{"compound": "aqueous cleavage of the Si-Cl bond of Si(OSiH3)2(OH)-Cl (a cluster model of SiO2 with leftover Cl) by water", "system": "extra explicit H2O: 3, medium: pure water, mechanism: associative", "method": "r2SCAN-D4/SMD//B3LYP-D4", "remark": "this method missed its lab check", "Gibbs energy barrier at 25 °C (largest rise from the reactants or any minimum reached first) [kJ/mol]": 42.2, "log10 of the Eyring rate per bond in s⁻¹ (25 °C, in pure water)": 5.4}
{"compound": "NH3-mediated hydrolysis of the Si–Br bond on halogen-etched silicon in aqueous media (cluster model: Si(SiH3)3–Br)", "system": "microsolvated by 3 additional H2O, c(etchant) = 1 mol/L, direct path without an adduct", "method": "ωB97M-V/C-PCM//B3LYP-D4", "remark": "this method missed its lab check; rough, as its top isn't a saddle", "Gibbs energy barrier at 25 °C (largest rise from the reactants or any minimum reached first) [kJ/mol]": 32.5, "log10 of the Eyring rate per bond in s⁻¹ (25 °C, 1 mol/L of etchant)": 7.1}
{"compound": "the aqueous cleavage of the Sn-O bond of Sn(OH)3-OZn(OH)(H2O)2 (a cluster model of an oxide of In, Ga, Zn or Sn, such as IGZO or ITO) by HCl", "system": "3 further explicit waters, etchant at 1 mol/L, its parts already together, a path on which the metal first binds the new group", "method": "LC-ωPBE-D3(BJ)/SMD//B3LYP-D4", "remark": "this method missed its lab check; the metal has fewer neighbors than in many solids, so may react far more easily than its film; the metal may hold too few waters; ωB97M-V's barriers on metals are below measured ones; forms with a further bridge, which can be much lower, were left out", "Gibbs energy barrier at 25 °C (largest rise from the reactants or any minimum reached first) [kJ/mol]": 64.2, "log10 of the Eyring rate per bond in s⁻¹ (25 °C, 1 mol/L of preassociated etchant)": 1.5}
{"compound": "aqueous cleavage of the Si-O bond of SiF3-OAs(OH)2 (a cluster model of arsenic-doped oxide) by water (helped by H3PO4)", "system": "3 additional explicit water molecules, 1 M etchant, associative mechanism", "method": "r2SCAN-D4/SMD//B3LYP-D4", "remark": "this method missed its lab check", "Gibbs energy barrier at 25 °C (largest rise from the reactants or any minimum reached first) [kJ/mol]": 23.2, "log10 of the Eyring rate per bond in s⁻¹ (25 °C, 1 mol/L of etchant)": 8.7}
{"compound": "NH4⁺-assisted Ge–Si cleavage by aqueous HF2⁻ in the GeH2(SiH3)-SiH3 model of SiGe", "system": "1 M pre-complexed etchant, +3 explicit H2O, direct reaction, no adduct formed", "method": "PBE0-D3(BJ)/SMD//B3LYP-D4", "remark": "this method missed its lab check; ωB97M-V's barriers for Ge and SiGe are far above those from measured etch rates", "Gibbs energy barrier at 25 °C (largest rise from the reactants or any minimum reached first) [kJ/mol]": 165.9, "log10 of the Eyring rate per bond in s⁻¹ (25 °C, 1 mol/L of preassociated etchant)": -16.3}
{"compound": "aqueous cleavage of the Si-O bond of Si(OH)3-OAs(OH)2 (a cluster model of arsenic-doped oxide) by acid hydrolysis with H3O⁺", "system": "3 additional explicit water molecules, 1 M etchant, associative mechanism", "method": "r2SCAN-D4/SMD//B3LYP-D4", "remark": "this method missed its lab check; probably too high, as the hydronium must stay beside the bond", "Gibbs energy barrier at 25 °C (largest rise from the reactants or any minimum reached first) [kJ/mol]": 72.4, "log10 of the Eyring rate per bond in s⁻¹ (25 °C, 1 mol/L of etchant)": 0.1}
{"compound": "the aqueous cleavage of the Ge-Si bond of GeH2(SiH3)-SiH3 (a cluster model of SiGe) by OH⁻", "system": "3 further explicit waters, etchant at 1 mol/L, direct path with no adduct", "method": "PBE0-D3(BJ)/SMD//B3LYP-D4", "remark": "this method missed its lab check; ωB97M-V's barriers for Ge and SiGe are far above those from measured etch rates", "Gibbs energy barrier at 25 °C (largest rise from the reactants or any minimum reached first) [kJ/mol]": 125.1, "log10 of the Eyring rate per bond in s⁻¹ (25 °C, 1 mol/L of etchant)": -9.1}
{"compound": "the aqueous oxidation of the Ge-Si bond of GeH2(SiH3)-SiH3 (a cluster model of SiGe) by HO2⁻", "system": "2 further explicit waters, etchant at 1 mol/L, multistep oxidation", "method": "ωB97M-V/SMD//B3LYP-D4", "remark": "this method missed its lab check; ωB97M-V's barriers for Ge and SiGe are far above those from measured etch rates", "Gibbs energy barrier at 25 °C (largest rise from the reactants or any minimum reached first) [kJ/mol]": 48.9, "log10 of the Eyring rate per bond in s⁻¹ (25 °C, 1 mol/L of etchant)": 4.2, "log10 of the second-order Eyring rate constant per bond in L mol⁻¹ s⁻¹ (25 °C, dilute limit)": 4.2}
{"compound": "the aqueous cleavage of the Si-Si bond of SiH(GeH3)(SiH3)-SiH3 (a cluster model of SiGe) by HF", "system": "3 further explicit waters, etchant at 1 mol/L, associative path", "method": "ωB97M-V/C-PCM//B3LYP-D4", "remark": "this method missed its lab check", "Gibbs energy barrier at 25 °C (largest rise from the reactants or any minimum reached first) [kJ/mol]": 130.5, "log10 of the Eyring rate per bond in s⁻¹ (25 °C, 1 mol/L of etchant)": -10.1}
{"compound": "the aqueous cleavage of the Si-N bond of Si(NH2)2(OH)-NHSiH3 (a cluster model of silicon nitride) by HF2⁻", "system": "3 further explicit waters, etchant at 1 mol/L, an alternative to the lowest path found, associative path", "method": "ωB97M-V/C-PCM//B3LYP-D4", "remark": "this method missed its lab check; ωB97M-V's Si-N barriers are far below those from measured etch rates", "Gibbs energy barrier at 25 °C (largest rise from the reactants or any minimum reached first) [kJ/mol]": 83.8}
{"compound": "cleavage of the Ge–Te bond by aqueous OH⁻ in the GeH2(OH)-TeGeH3 cluster model of GeTe", "system": "microsolvated by 3 additional H2O, c(etchant) = 1 mol/L, direct path without an adduct", "method": "LC-ωPBE-D3(BJ)/SMD//B3LYP-D4", "remark": "this method missed its lab check", "Gibbs energy barrier at 25 °C (largest rise from the reactants or any minimum reached first) [kJ/mol]": 52.6, "log10 of the Eyring rate per bond in s⁻¹ (25 °C, 1 mol/L of etchant)": 3.6}
{"compound": "the aqueous oxidation of the Si-Si bond of SiH(SiH3)2-SiH3 (a cluster model of silicon) by HOCl", "system": "3 further explicit waters, etchant at 1 mol/L, one-step oxidation", "method": "DLPNO-CCSD(T)/CBS//B3LYP-D4 plus ωB97M-V/SMD solvation", "remark": "this method missed its lab check", "Gibbs energy barrier at 25 °C (largest rise from the reactants or any minimum reached first) [kJ/mol]": 112.4, "log10 of the Eyring rate per bond in s⁻¹ (25 °C, 1 mol/L of etchant)": -6.9}